Compound & Space group & Theory & Remark & Result \\
\hline
ScPdCuSi$_2$ & I-4m2 & r²SCAN & - & ρλ along the worst axis 16.3 ×10⁻¹⁶ Ω m² \\
RbNiScCl$_6$ & P312 & r²SCAN+U+rVV10 & - & valence band effective density of states N$_v$ at room temperature 4.5e+20 cm^-3; valence-band separation E$_{v1}$ − E$_{v2}$ within the VBM spin channel 0.00 eV; energy spacing ΔE between the α- and β-spin valence-band tops 0.27 eV \\
C$_{18}$H$_{10}$Cd$_2$N$_4$O$_{12}$ & C2/m & r²SCAN+rVV10 & elastically unstable & stiffness coefficient c$_{11}$ 38.6 GPa; stiffness coefficient c$_{12}$ 7.7 GPa; stiffness coefficient c$_{13}$ 13.6 GPa; stiffness coefficient c$_{22}$ 99.8 GPa; stiffness coefficient c$_{23}$ 43.8 GPa; stiffness coefficient c$_{33}$ 85.4 GPa \\
La$_3$Sn$_4$Bi & I4/mcm & r²SCAN & - & electric field gradient (EFG) V$_{zz}$ at tin nuclei 6.35 ×10²¹ V/m²; EFG asymmetry parameter η at the Sn site 0.65; electric field gradient (EFG) V$_{zz}$ at bismuth nuclei -11.2 ×10²¹ V/m²; EFG asymmetry parameter η at the Bi site 0.00; magnitude of e²qQ/h at the Bi site 114 MHz; highest-frequency Bi NQR line 19.0 MHz \\
ZrCuAuIn & F-43m & r²SCAN & - & E$_{form}$ -0.38 eV atom⁻¹ \\
KNaAuSb & Amm2 & HSE & - & theoretical E$_g$ (direct) 1.12 eV; theoretical E$_g$ (with SOC) 0.83 eV; theoretical minimum direct band gap with spin-orbit coupling 1.04 eV \\
Lu2ReC2 & Pnma & r²SCAN & metallic, and in good metals electrons carry most of the heat & B/G 1.54; P-wave velocity V$_P$ 4.66 km/s; sound velocity v$_T$ (shear mode) 2.75 km/s; v$_m$ 3.05 km/s; Debye temperature T$_D$ 365 K; minimal lattice thermal conductivity (k$_{min}$) 0.92 W/(m·K) \\
Zr$_4$InSi & P4/mcc & r²SCAN & - & volume 21.2 Å^3/atom \\
Hf$_3$NiGa$_2$Al$_3$ & P-62m & r²SCAN & - & electric field gradient (EFG) V$_{zz}$ at aluminum nuclei -0.88 ×10²¹ V/m²; EFG asymmetry parameter η at the Al site 0.55; magnitude of e²qQ/h at the Al site 3.12 MHz; highest-frequency Al NQR line 0.889 MHz \\
Na2CrV2Se6 & C2/m & r²SCAN & - & number of electrons in occupied 3d states per Cr atom 4.8; Cr 3d-band center vs. E$_F$ (occupied states) -2.18 eV; number of electrons in occupied 3d states per V atom 3.7; V 3d-band center vs. E$_F$ (occupied states) -1.81 eV; number of electrons in occupied 4p states per Se atom 4.7; Se 4p-band center vs. E$_F$ (occupied states) -2.83 eV \\
MgIrZnSi & P6$_3$mc & r²SCAN & - & imaginary part of the interband dielectric function at 0.5 eV 5.9; imaginary part of the interband dielectric function at 0.75 eV 9.3; imaginary part of the interband dielectric function at 1 eV 6.3; imaginary part of the interband dielectric function at 1.25 eV 8.5; imaginary part of the interband dielectric function at 1.5 eV 12; imaginary part of the interband dielectric function at 2 eV 12 \\
AlPu$_3$S$_6$ & Cmc2$_1$ & HSE & - & theoretical E$_g$ (direct) 2.46 eV \\